{"compound": "In3GaN4", "space_group": "Cm", "system": "-1.2% biaxial strain parallel to (001)", "method": "GFN1-xTB (tight binding)", "volume [Å3/atom]": 15.9}
{"compound": "MgCoO2", "space_group": "R-3m", "system": "under 6 GPa", "method": "PBEsol", "dilatation ΔV/V [%]": -3.000}
{"compound": "In2GaAlO6", "space_group": "Cm", "system": "-2% biaxial strain parallel to (001)", "method": "PBEsol", "longest In–neighbour distance in the first coordination sphere [Å]": 2.446, "out-of-plane strain normal to (001) [%]": 1.116}
{"compound": "WTeReO9", "space_group": "P3m1", "method": "r²SCAN", "remark": "doubtful: it includes the strain energy of another functional's geometry", "enthalpy of formation [eV per atom]": -1.54}
{"compound": "CrTaNbC3", "space_group": "Amm2", "system": "spins ferromagnetic", "method": "PBEsol", "a-axis length [Å]": 4.376, "lattice parameter b [Å]": 4.370, "lattice parameter c [Å]": 12.98, "D_calc [g/cm³]": 9.685, "nearest-neighbor distance averaged over all atoms [Å]": 2.121}
{"compound": "NbP", "space_group": "I41md", "system": "+1.5% biaxial strain in the (110) plane", "method": "PBE", "total energy per atom referenced to zero strain [meV atom⁻¹]": 8.813, "average of the two in-plane principal stresses (tension taken as positive) [GPa]": 5.987}
{"compound": "MoS2", "system": "two-dimensional crystal, biaxially strained in plane by +1.2%", "method": "HSE06@PBE", "IP [eV]": 6.05}
{"compound": "NbN", "space_group": "P63mc", "method": "WC", "enthalpy of formation [eV per atom]": -0.90, "experimental value": "NbN (phase not stated): formation enthalpy = -59 kcal/mol (298 K)"}
{"compound": "Mo2Pt", "space_group": "R32", "method": "MACE-MPA-0 (machine-learned potential)", "wavenumber of the lowest-lying optical phonon at the Brillouin zone centre (negative if imaginary) [cm^-1]": 89.42}
{"compound": "Ti4AlC2Bi", "space_group": "P-6m2", "method": "PBE", "remark": "doubtful: it includes the strain energy of another functional's geometry", "enthalpy of formation [eV per atom]": -0.62}
{"compound": "BiSbAs2O10", "space_group": "P-1", "system": "-2% biaxial strain parallel to (100)", "method": "WC", "electron band mass [mₑ]": 0.67}
{"compound": "Ge7Si", "space_group": "P3m1", "system": "uniaxially strained by -1.5% along [11-20]", "method": "PBEsol", "remark": "without LO-TO splitting", "maximum zone-center phonon frequency (no LO-TO splitting) [cm^-1]": 391}
{"compound": "Ag6BiSbSe6", "space_group": "R3", "system": "+1.5% shear strain between [11-20] and [1-100]", "method": "PBE", "calculated lowest direct bandgap [eV]": 1.207}
{"compound": "rock-salt ErP", "method": "WC", "remark": "not the ground state; doubtful: the run may have ended in a false, metastable or unconverged electronic or spin state", "density of electronic states g(E) within roughly 0.2 eV on either side of the Fermi level [states/eV per atom]": 8.386, "mean carrier speed at the Fermi energy [10⁵ m/s]": 0.353, "spin polarisation in the vicinity of the Fermi level [%]": -95.92}
{"compound": "Cd3BN3", "space_group": "P4/mmm", "method": "SevenNet-0 (machine-learned potential)", "incompressibility [GPa]": 101}
{"compound": "RuNi3Si4", "space_group": "R3", "method": "r²SCAN", "density of electronic states g(E) within roughly 0.2 eV on either side of the Fermi level [states/eV per atom]": 0.305}
{"compound": "Nb2V2CN3", "space_group": "Cm", "system": "[001] axis strained by -3%, remaining dimensions unchanged", "method": "PET-OMAD-S (machine-learned potential)", "total energy per atom referenced to zero strain [meV atom⁻¹]": 13.60, "σ (uniaxial, tension positive) [GPa]": -15.43}
{"compound": "tetragonal Ruddlesden-Popper Sr3Hf2O7", "system": "under 1.5 GPa", "method": "PET-OMat-S (machine-learned potential)", "volume [Å3/atom]": 14.8}
{"compound": "AlGa2PAs2", "space_group": "Imm2", "method": "PET-OMAD-S (machine-learned potential)", "incompressibility [GPa]": 70}
{"compound": "Li2PdH4", "space_group": "I4/mmm", "system": "-3% biaxial strain parallel to (001)", "method": "PBE", "a-axis length [Å]": 4.695, "lattice parameter c [Å]": 5.700, "D_calc [g/cm³]": 3.287, "nearest-neighbor distance averaged over all atoms [Å]": 1.797, "shortest bond length from Pd to its first coordination sphere [Å]": 1.641, "longest Pd–neighbour distance in the first coordination sphere [Å]": 1.641}
{"compound": "half-Heusler YbNiSb", "system": "+2.4% biaxial strain parallel to (001)", "method": "PBEsol", "total energy per atom referenced to zero strain [meV atom⁻¹]": 13.17, "average of the two in-plane principal stresses (tension taken as positive) [GPa]": 4.138}
{"compound": "Sn2SiGe3", "space_group": "Cm", "system": "[010] axis strained by +1.5%, remaining dimensions unchanged", "method": "LDA", "density of electronic states g(E) within roughly 0.4 eV on either side of the Fermi level [states/eV per atom]": 0.105}
{"compound": "MoN", "space_group": "P63/mmc", "system": "[1-100], [0001] shear strain component = +5.4%", "method": "vdW-DF2", "density of electronic states g(E) within roughly 0.2 eV on either side of the Fermi level [states/eV per atom]": 0.479, "total energy per atom referenced to zero strain [meV atom⁻¹]": 15.98, "shear stress σs [GPa]": 8.378}
{"compound": "Sb3B5N8", "space_group": "P3m1", "method": "PBE+D3(BJ)", "D_calc [g/cm³]": 4.684, "nearest-neighbor distance averaged over all atoms [Å]": 1.783, "a-axis length [Å]": 2.752, "lattice parameter c [Å]": 28.72, "average distance from the Sb site to its first coordination shell [Å]": 2.160}
{"compound": "B5AlN6", "space_group": "R3", "system": "uniaxially strained by +2% along [0001]", "method": "GFN1-xTB (tight binding)", "total energy per atom referenced to zero strain [meV atom⁻¹]": 5.194, "σ (uniaxial, tension positive) [GPa]": 12.05}
{"compound": "MgZnSe2", "space_group": "Cm", "system": "uniaxially strained by -2.4% along [001]", "method": "GLLB-SC", "electron band mass [mₑ]": 0.19}
{"compound": "InGaAl5As7", "space_group": "Cm", "system": "uniaxially strained by -1% along [010]", "method": "PET-OMat-S (machine-learned potential)", "volume [Å3/atom]": 24.2}
{"compound": "orthorhombic CaHfO3", "system": "+1.5% biaxial (100) strain at constant perpendicular cell length", "method": "HSE06@PBE", "calculated lowest direct bandgap [eV]": 6.398}
{"compound": "CdHgSSe", "space_group": "R3m", "system": "-1% biaxial strain in the (0001) plane", "method": "revPBE", "remark": "doubtful: the gap is so narrow that the bands may be crossed or inverted", "calculated lowest direct bandgap [eV]": 0.105}
{"compound": "NbMoS3", "space_group": "P21/m", "system": "+0.75% shear strain between [001] and [010]", "method": "GFN1-xTB (tight binding)", "calculated VBM–CBM gap [eV]": 0.00}
{"compound": "TaSi4C5", "space_group": "Imm2", "method": "PET-MAD-S 1.6 (machine-learned potential)", "G_VRH [GPa]": 125.5, "VRH-averaged elastic modulus E [GPa]": 313.3, "Voigt-Reuss-Hill Poisson ratio ν_VRH": 0.248, "polycrystalline longitudinal sound velocity [km/s]": 8.409, "vt (polycrystal) [km/s]": 4.865, "elastic Debye temperature θD [K]": 721.4}
{"compound": "HfGeO4", "space_group": "I41/a", "method": "PBE", "remark": "doubtful", "directional harmonic mean hole mass ⟨1/mh*⟩⁻¹ [mₑ]": 1.429}